{"compound": "face-centered cubic Rn", "system": "initial structure: fcc", "method": "r2SCAN+D3(BJ)", "volume [Å³/atom]": 66.2}